DFT results

crystal  symmetry  case  method  remark  result
amorphous HfO2 with 6.7 OH/nm²  -  reaction OH* + EtOH → OEt* + H2O (EtOH = ethanol), A = 1.19 nm², P = 10 Pa  transition-state theory on optB88-vdW//r2SCAN+rVV10  r2SCAN+rVV10 missed its lab check on sticking probabilities; one patch of a glass that a learned potential made  Arrhenius activation energy of the surface reaction starting from the adsorbed state at 250 °C 0.47 eV; lg(k/s⁻¹) for the reaction starting from the adsorbed state, 250 °C 8.4; log10 kr (reverse reaction, kr in s⁻¹) at 250 °C 9.8; log10 of the reaction probability per impingement at T = 250 °C -0.2
AsGa  F-43m, No. 216  recoiling As atom, PKA coordinated by 4 Ga, 144-atom supercell, 0 K, recoil direction [0.17 -1 0.01], 48° from the direction to a bonded neighbor, impact parameter 1.6 Å with the Ga atom 4.4 Å ahead, single trajectory, PKA energy 15.7 eV  r2SCAN molecular dynamics  -  kinetic energy of the primary knock-on atom at 6.57 fs 14.75 eV; kinetic energy of the primary knock-on atom at 8.39 fs 14.20 eV; kinetic energy of the primary knock-on atom at 12.16 fs 12.84 eV; kinetic energy of the primary knock-on atom at 18.21 fs 10.64 eV; kinetic energy of the primary knock-on atom at 27.2 fs 8.61 eV; kinetic energy of the primary knock-on atom at 39.64 fs 7.11 eV
Be-doped m-Hf0.5Zr0.5O2 (P21/c), 3.12 cat% Be, with 1.56% compensating O vacancies  -  no applied stress, one SQS realization with cell contents Zr16Hf15BeO63  DFT-LDA  not checked against measurements  smallest pseudocubic lattice constant 5.059 Å; pseudocubic lattice parameter bpc, with apc ≤ bpc ≤ cpc 5.154 Å; max(apc, bpc, cpc) 5.235 Å
4H-CSi  -  Mg substitutional on Si (Mg(Si)), at the 2a Wyckoff position with 4 C nearest neighbours, average distance 1.88 Å  HSE  a lower state may be missing  lower limit of the stable charge states -2 e
α-quartz SiO2(0001) with 9.7 geminal OH groups per nm²  -  etch step (*O)2Si(OH)2 + HF(g) + NH3(g) → (*O)SiF(OH)2 + *OH + NH3(g) (HF breaking the Si-O back bond, with NH3 as the proton's relay), surface unit cell of 1.44 nm²  r2SCAN+rVV10  not checked against measurements  total adsorption energy of both molecules before reaction, negative if bound -1.25 eV; ΔE (separated reactants → separated products) 0.43 eV; E_rxn at the best site found, isolated reactants to isolated products -0.32 eV; energy of the adsorbed products relative to the separated reactants, before desorption -0.24 eV
bare Si(001) slab with the (2×1) reconstruction  -  band of the Si-C stretch of CH3 bonded to Si (mixed with the wag of SiH2 bonded to C and Ge; one mode per cell) at the reacting site after the step SiH3CH3(g) → SiH2CH3* + H* (at neighbouring atoms of two dimers in one row (bare Ge and bare Ge)), 2.4 nm² supercell  GGA-PBEsol  not checked against measurements; the product may have lower forms; rough, from few k-points  sum of the two in-plane components of the infrared intensity per cell 58 km/mol
an isolated pair of neutral Fe and Rh atoms  -  lowest electronic state found, relative to the separate atoms  scalar-relativistic Hartree-Fock  not checked against measurements  interaction energy at a separation of 0.25 Å 11838.2 eV; interaction energy at a separation of 0.3 Å 7587.3 eV; interaction energy at a separation of 0.35 Å 5094.3 eV; interaction energy at a separation of 0.4 Å 3541.5 eV; interaction energy at a separation of 0.45 Å 2529.9 eV; interaction energy at a separation of 0.5 Å 1858.9 eV
Ta(NtBu)(NEt2)3 adsorbed on hydroxylated α-Al2O3(0001), with 15.3 bridging OH per nm²  -  molecular adsorbate, areal density 0.73 nm⁻²  r2SCAN+rVV10  -  smallest interatomic distance between non-bonded adsorbate C and surface H atoms 2.41 Å; largest Ta-N bond length change upon adsorption -0.013 Å
aqueous half-reaction [SbOCl2(OH)3]²⁻ + 2 H⁺ + 2 e⁻ ⇌ [SbCl2(OH)3]²⁻ + H2O  -  -  r2SCAN-D4/SMD//B3LYP-D4 with no outer waters  the same calculation in ωB97M-V/SMD missed its lab check; the method's mean absolute error on like measurements is 0.26 V  standard electrode potential vs SHE 0.81 V
AlN(0001) with NH3 on one quarter of the topmost Al atoms and NH2 on all the others  -  band of the antisymmetric N-H stretch of hydrogen-bonded NH3 bonded to Al (3 modes per cell), 1.0 nm² supercell  r2SCAN+rVV10  not checked against measurements; the slab has an unscreened polarization field  IR intensity per cell with the field normal to the surface 0.1 km/mol
a C dangling bond (backed by three Si) near the interface of SiO2 on the polar faces of 4H-SiC  -  0.8 Å into the 4H-SiC from interface 2, the C face, (000-1), of 4H-SiC against SiO2, total charge 0, reaction: C-H + HF → C-F + H2  r²SCAN  one path at one site in one model; only H's modes are counted, with one too many at the saddle; not checked against measurements  ZPE correction to Ea,fwd with ordinary hydrogen (protium) -0.175 eV; zero-point correction to the forward migration or reaction barrier for ²H -0.124 eV; zero-point energy correction to the reverse barrier for hydrogen 0.051 eV; zero-point shift of the backward barrier, ²H 0.036 eV; ZPE(final state) − ZPE(initial state), H isotope -0.225 eV; ZPE correction to the reaction energy (D) -0.159 eV
aqueous oxidation of the Si-Si bond of SiH(SiH3)2-SiH3 (a cluster model of silicon) by H2O2 with H3O⁺  -  3 additional explicit water molecules, 1 M preassociated etchant, single-step oxidation  ωB97M-V/SMD//B3LYP-D4  this method missed its lab check; the change with temperature is unreliable  activation free energy at 80 °C (largest rise from the reactants or any earlier minimum) 152.5 kJ/mol; log10 of the Eyring rate constant per bond (s⁻¹) at 80 °C and 1 M preassociated etchant -9.7